Compound & Space group & Case & Functional & Remark & Result & measured \\
\hline
monoclinic Fe-Co-Ni compound Fe$_5$CoNi$_4$ & C2/m & - & PBE & - & mean density of states in a window of roughly ±0.2 eV centred on E$_F$ 0.785 states/eV per atom; spin polarisation in the vicinity of the Fermi level -54.66 %; maximum site-projected spin moment 2.637 Bohr magnetons & - \\
rhombohedral Cd$_2$Ge$_2$N$_3$Cl$_3$ & R3 & - & r2SCAN & - & atomic volume 16.7 Å^3/atom & - \\
orthorhombic Mn-Pd-Ni compound MnPd$_2$Ni & Pmm2 & - & PBEsol & - & atomic volume 13.3 Å^3/atom & - \\
Na4LiBr5 & I4/mmm & -1% uniaxial strain along [001] & PBE & without LO-TO splitting & maximum zone-center phonon frequency (no LO-TO splitting) 240 cm^-1 & - \\
LaRu2P2 & I4/mmm & - & BLYP & - & mean density of states in a window of roughly ±0.2 eV centred on E$_F$ 0.628 states/eV per atom & - \\
WMoSeTe3 & P3m1 & +1.2% biaxial strain in the (0001) plane & PBE0@PBE & - & computed smallest direct gap 1.788 eV & - \\
hexagonal HfSiC$_2$ & P6$_3$mc & - & PET-OMAD-S (machine-learned potential) & - & atomic volume 13.1 Å^3/atom & - \\
monoclinic indium gallium aluminum antimonide In$_4$GaAlSb$_6$ & Pm & - & r2SCAN & - & enthalpy of formation -0.23 eV per atom & - \\
triclinic ScInGeSiO$_7$ & P1 & - & LDA & - & harmonic mean of the directional hole effective masses 1.934 m0 & - \\
monoclinic tantalum platinum selenide TaPtSe$_4$ & C2/m & at 2 GPa & LDA & - & mean density of states in a window of roughly ±0.2 eV centred on E$_F$ 0.570 states/eV per atom & - \\
Li2MnV2O7 & Cmcm & - & r2SCAN & - & maximum site-projected spin moment 4.490 Bohr magnetons & - \\
S3SeVW & P3m1, #156 & - & LDA & - & mean density of states in a window of roughly ±0.2 eV centred on E$_F$ 0.535 states/eV per atom; maximum site-projected spin moment 0.001 Bohr magnetons & - \\
rhombohedral silver copper tantalum oxide AgCuTa$_2$O$_6$ & R32 & - & PBEsol & - & enthalpy of formation -2.05 eV per atom & - \\
orthorhombic GaNbO$_2$Se$_2$ & Cmmm & - & PBEsol & doubtful & mean density of states in a window of roughly ±0.2 eV centred on E$_F$ 0.108 states/eV per atom & - \\
Cu5S3Se2 & R3m & - & MACE-MPA-0 (machine-learned potential) & - & atomic volume 19.2 Å^3/atom & - \\
rhombohedral Cs$_2$TlGaCl$_3$F$_3$ & R3m & - & PBE & - & enthalpy of formation -1.75 eV per atom & - \\
monoclinic LiNbO$_3$ (LN) & C2/m & - & r2SCAN & - & computed smallest direct gap 4.098 eV & LiNbO3 (R3c): smallest direct gap = 3.8 eV (single crystal, optical absorption) \\
Ag2CaNI & P4/mmm & - & LAK & - & atomic volume 21.8 Å^3/atom & - \\
In2Ge2O5 & P-3m1 & - & rVV10 & - & minimum optical phonon frequency ω$_{min}$ at the Γ point (imaginary modes negative) -183.6 cm^-1 & - \\
ScAl3C3 & P63/mmc & -0.5% uniaxial strain along [0001] & CHGNet 0.3.0 (machine-learned potential) & - & minimum optical phonon frequency ω$_{min}$ at the Γ point (imaginary modes negative) 89.49 cm^-1 & - \\
monoclinic chromium molybdenum nitride Cr$_7$MoN$_8$ & Cm & - & LDA & doubtful: it includes the strain energy of another functional's geometry & enthalpy of formation -1.12 eV per atom & - \\
tetragonal CrHfCN & P4/mmm & - & r2SCAN & - & mean density of states in a window of roughly ±0.2 eV centred on E$_F$ 0.234 states/eV per atom; average Fermi velocity 5.959 10⁵ m/s; spin polarisation in the vicinity of the Fermi level 43.17 %; maximum site-projected spin moment 2.723 Bohr magnetons & - \\
Sc4InN5 & I4/m & -1.6% biaxial strain in the (100) plane & PBE & - & atomic volume 11.6 Å^3/atom & - \\
orthorhombic Ga$_4$NP$_2$As & Amm2 & at 8 GPa & PBE & - & mean density of states in a window of roughly ±0.2 eV centred on E$_F$ 0.082 states/eV per atom & - \\
GeSe & - & sheet, +1.5% biaxial strain in its plane & HSE06 & - & VBM depth below vacuum 4.73 eV & - \\
orthorhombic SnSi$_2$C$_3$ & Cmc2$_1$ & - & PBEsol & - & compression modulus 191 GPa & - \\
orthorhombic Li$_5$PS$_4$Cl$_2$ & Amm2 & - & PBE & - & computed E$_g$ 2.80 eV & - \\
monoclinic Sn$_2$GeSi$_3$N$_8$ & Pm & +2.25% shear strain between [010] and [100] & PBE & - & computed E$_g$ 1.83 eV & - \\
tetragonal barium tin titanium oxide Ba$_2$SnTiO$_6$ & P4/mmm & -0.5% biaxial strain in the (110) plane & CHGNet 0.3.0 (machine-learned potential) & - & atomic volume 13.8 Å^3/atom & - \\
NaCuMnF6 & P42nm & - & PBE+U & - & atomic volume 13.2 Å^3/atom & - \\
trigonal cadmium zinc oxide CdZnO$_2$ & P3m1 & - & r2SCAN+rVV10 & - & computed smallest direct gap 0.155 eV & - \\
GdCu8P4 & I4/m & - & PBE+U & - & maximum site-projected spin moment 6.900 Bohr magnetons & - \\